Computed values

formula, case, theory, remark, "core-level Ru 3d5/2 binding energy (from the Fermi level, calibrated to one measured line) [eV]", core-level Ru 3d5/2 binding-energy shift (relative to the substrate's own line) [eV]
Ru(0001) slab with an ordered (2×2) overlayer of O adatoms in threefold hcp positions (¼ monolayer), "surface Ru atom (bonded to O and 9 Ru, and to Cl of the adsorbate; 1.1 Å below the adsorbate-free surface's top heavy atom; one of 2 alike) beside reacted HCl (split into Cl (on Ru) and H (on Ru)), adsorbate coverage of 0.99 per nm²", PBEsol ΔSCF on r2SCAN+rVV10 geometries, other products may be lower, 280.12, 0.13